First-principles data

compound, symmetry, functional, result
Cu3MnTi8, P4/mmm, r²SCAN, n(Ti 3d) per atom summed over filled states 3.0; band center ε_3d − EF of occupied Ti states -1.38 eV; n(Mn 3d) per atom summed over filled states 5.6; band center ε_3d − EF of occupied Mn states -2.58 eV; n(Cu 3d) per atom summed over filled states 9.7; band center ε_3d − EF of occupied Cu states -3.54 eV
Rb2TiTeSeS, C2/m, r2SCAN+rVV10, n(Te 5p) per atom summed over filled states 4.8; DOS-weighted average of E − E_VBM over occupied Te 5p states -0.87 eV; n(Se 4p) per atom summed over filled states 4.8; DOS-weighted average of E − E_VBM over occupied Se 4p states -2.35 eV; n(S 3p) per atom summed over filled states 4.9; DOS-weighted average of E − E_VBM over occupied S 3p states -1.83 eV
RaSi7N10, Pc, r²SCAN, n(Si 3p) per atom summed over filled states 1.1; DOS-weighted average of E − E_VBM over occupied Si 3p states -5.02 eV; n(N 2p) per atom summed over filled states 4.6; DOS-weighted average of E − E_VBM over occupied N 2p states -3.54 eV
C13H20N2O5, C2/c, r2SCAN+rVV10, n(C 2p) per atom summed over filled states 2.7; DOS-weighted average of E − E_VBM over occupied C 2p states -4.86 eV; n(H 1s) per atom summed over filled states 0.7; DOS-weighted average of E − E_VBM over occupied H 1s states -5.15 eV; n(O 2p) per atom summed over filled states 4.5; DOS-weighted average of E − E_VBM over occupied O 2p states -3.54 eV
Na2Er2O7B2, P21/c, r²SCAN, n(Er 5d) per atom summed over filled states 1.2; DOS-weighted average of E − E_VBM over occupied Er 5d states -2.74 eV; n(B 2p) per atom summed over filled states 1.1; DOS-weighted average of E − E_VBM over occupied B 2p states -4.32 eV; n(O 2p) per atom summed over filled states 5.0; DOS-weighted average of E − E_VBM over occupied O 2p states -2.34 eV
ZnIrMg4, I4/mcm, r²SCAN, n(Ir 5d) per atom summed over filled states 8.8; band center ε_5d − EF of occupied Ir states -2.62 eV; n(Zn 3d) per atom summed over filled states 10; band center ε_3d − EF of occupied Zn states -7.55 eV
HgTeO3 (mercury(II) tellurite), P-1, r²SCAN, n(Hg 5d) per atom summed over filled states 9.8; DOS-weighted average of E − E_VBM over occupied Hg 5d states -5.10 eV; n(Te 5s) per atom summed over filled states 1.3; DOS-weighted average of E − E_VBM over occupied Te 5s states -8.05 eV; n(Te 5p) per atom summed over filled states 1.9; DOS-weighted average of E − E_VBM over occupied Te 5p states -3.95 eV
YLaNa2Te4, P2/m, r2SCAN+rVV10, n(Te 5p) per atom summed over filled states 4.8; DOS-weighted average of E − E_VBM over occupied Te 5p states -1.56 eV
TaGeSi, P4/nmm, r²SCAN, n(Ta 5d) per atom summed over filled states 4.2; band center ε_5d − EF of occupied Ta states -2.31 eV; n(Ge 4s) per atom summed over filled states 1.4; band center ε_4s − EF of occupied Ge states -8.15 eV; n(Ge 4p) per atom summed over filled states 2.7; band center ε_4p − EF of occupied Ge states -2.84 eV
Y4COS2, P2/m, r²SCAN, n(Y 4d) per atom summed over filled states 1.8; band center ε_4d − EF of occupied Y states -3.54 eV; n(C 2p) per atom summed over filled states 3.4; band center ε_2p − EF of occupied C states -2.48 eV; n(O 2p) per atom summed over filled states 4.9; band center ε_2p − EF of occupied O states -5.85 eV
Pt2TiMgSr, I-4m2, r²SCAN, n(Ti 3d) per atom summed over filled states 2.9; band center ε_3d − EF of occupied Ti states -2.18 eV; n(Pt 5d) per atom summed over filled states 9.2; band center ε_5d − EF of occupied Pt states -3.79 eV
NaAuO2 (sodium aurate), Cmcm, r²SCAN, n(Au 5d) per atom summed over filled states 8.8; DOS-weighted average of E − E_VBM over occupied Au 5d states -4.31 eV; n(O 2p) per atom summed over filled states 5.0; DOS-weighted average of E − E_VBM over occupied O 2p states -3.13 eV
Ti3Dy2Si4, P41212, r²SCAN, n(Dy 5d) per atom summed over filled states 2.4; band center ε_5d − EF of occupied Dy states -2.44 eV; n(Ti 3d) per atom summed over filled states 2.9; band center ε_3d − EF of occupied Ti states -1.47 eV; n(Si 3p) per atom summed over filled states 3.1; band center ε_3p − EF of occupied Si states -2.73 eV
Ir2Sc7Te2, Imm2, r²SCAN, n(Sc 3d) per atom summed over filled states 1.8; band center ε_3d − EF of occupied Sc states -1.94 eV; n(Ir 5d) per atom summed over filled states 8.1; band center ε_5d − EF of occupied Ir states -2.90 eV; n(Te 5s) per atom summed over filled states 1.7; band center ε_5s − EF of occupied Te states -12.50 eV
Cs2SnN6H12, P-3, r2SCAN+rVV10, n(N 2p) per atom summed over filled states 4.4; DOS-weighted average of E − E_VBM over occupied N 2p states -3.01 eV; n(H 1s) per atom summed over filled states 0.4; DOS-weighted average of E − E_VBM over occupied H 1s states -5.81 eV
LaTaO3(TeO3), P-1, r²SCAN, n(Te 5s) per atom summed over filled states 1.4; DOS-weighted average of E − E_VBM over occupied Te 5s states -8.04 eV; n(Te 5p) per atom summed over filled states 1.8; DOS-weighted average of E − E_VBM over occupied Te 5p states -4.42 eV; n(O 2p) per atom summed over filled states 4.9; DOS-weighted average of E − E_VBM over occupied O 2p states -2.44 eV
AuCo6Y12, Im-3, r²SCAN, n(Y 4d) per atom summed over filled states 2.1; band center ε_4d − EF of occupied Y states -1.48 eV; n(Co 3d) per atom summed over filled states 7.9; band center ε_3d − EF of occupied Co states -1.77 eV; n(Au 5d) per atom summed over filled states 9.6; band center ε_5d − EF of occupied Au states -4.42 eV
Cs4RbAu2H, C2/m, r²SCAN, n(H 1s) per atom summed over filled states 1.6; band center ε_1s − EF of occupied H states -2.84 eV
RhPbKBr6, P-31c, r2SCAN+rVV10, n(K 3p) per atom summed over filled states 6.0; DOS-weighted average of E − E_VBM over occupied K 3p states -12.71 eV; n(Pb 6s) per atom summed over filled states 2.0; DOS-weighted average of E − E_VBM over occupied Pb 6s states -6.75 eV; n(Pb 6p) per atom summed over filled states 1.4; n(Rh 4d) per atom summed over filled states 7.8
Fe3VSi4, R3, r²SCAN, n(V 3d) per atom summed over filled states 4.2; band center ε_3d − EF of occupied V states -2.09 eV; n(Fe 3d) per atom summed over filled states 7.0; band center ε_3d − EF of occupied Fe states -2.37 eV; n(Si 3p) per atom summed over filled states 2.9; band center ε_3p − EF of occupied Si states -4.73 eV
Pd2GdO4, I41/a, r²SCAN, n(O 2p) per atom summed over filled states 4.9; band center ε_2p − EF of occupied O states -3.30 eV
Ga2ZnCu4Ca, R-3m, r²SCAN, n(Ga 4p) per atom summed over filled states 3.1; band center ε_4p − EF of occupied Ga states -3.04 eV
UPdSb, P63/mmc, r²SCAN, n(U 6d) per atom summed over filled states 2.4; band center ε_6d − EF of occupied U states -2.99 eV; n(U 5f) per atom summed over filled states 3.1; band center ε_5f − EF of occupied U states -0.63 eV; n(Pd 4d) per atom summed over filled states 9.3; band center ε_4d − EF of occupied Pd states -3.40 eV
LaSc2Te4, Cmcm, r2SCAN+rVV10, n(La 5d) per atom summed over filled states 1.9; n(La 4f) per atom summed over filled states 0.2; band center ε_4f − EF of occupied La states -2.49 eV; n(Sc 3d) per atom summed over filled states 1.8; band center ε_3d − EF of occupied Sc states -3.29 eV; n(Te 5s) per atom summed over filled states 1.7
Bi4Au2Sr, Cmmm, r2SCAN+rVV10, n(Au 5d) per atom summed over filled states 9.7; band center ε_5d − EF of occupied Au states -4.54 eV; n(Bi 6s) per atom summed over filled states 1.9; band center ε_6s − EF of occupied Bi states -10.83 eV; n(Bi 6p) per atom summed over filled states 3.3; band center ε_6p − EF of occupied Bi states -2.75 eV
Au2LaSi2, I4/mmm, r²SCAN, n(Si 3p) per atom summed over filled states 3.0; band center ε_3p − EF of occupied Si states -3.86 eV
Sn2Al3IrY3, P-62m, r²SCAN, n(Sn 5s) per atom summed over filled states 1.2; band center ε_5s − EF of occupied Sn states -8.22 eV; n(Sn 5p) per atom summed over filled states 3.0; band center ε_5p − EF of occupied Sn states -2.91 eV
Fe6Y2Ge3, P-62m, r²SCAN, n(Ge 4p) per atom summed over filled states 3.3; band center ε_4p − EF of occupied Ge states -3.05 eV
C10H8Br2Cl2CuN2, P21/c, r2SCAN+rVV10, n(N 2p) per atom summed over filled states 3.5; DOS-weighted average of E − E_VBM over occupied N 2p states -5.32 eV; n(H 1s) per atom summed over filled states 0.7; DOS-weighted average of E − E_VBM over occupied H 1s states -6.46 eV; n(Cu 3d) per atom summed over filled states 9.3; DOS-weighted average of E − E_VBM over occupied Cu 3d states -2.12 eV
Ir2Ni3La, Cmmm, r²SCAN, n(Ir 5d) per atom summed over filled states 8.0; band center ε_5d − EF of occupied Ir states -2.98 eV
SrAgSbTe3, P21/m, r2SCAN+rVV10, n(Ag 4d) per atom summed over filled states 9.9; DOS-weighted average of E − E_VBM over occupied Ag 4d states -4.19 eV; n(Sb 5s) per atom summed over filled states 2.0; DOS-weighted average of E − E_VBM over occupied Sb 5s states -8.76 eV; n(Sb 5p) per atom summed over filled states 2.6; n(Te 5s) per atom summed over filled states 1.9
RuZrSc, Ima2, r²SCAN, n(Sc 3d) per atom summed over filled states 1.7; band center ε_3d − EF of occupied Sc states -1.75 eV; n(Zr 4d) per atom summed over filled states 3.0; band center ε_4d − EF of occupied Zr states -1.95 eV; n(Ru 4d) per atom summed over filled states 7.5; band center ε_4d − EF of occupied Ru states -2.41 eV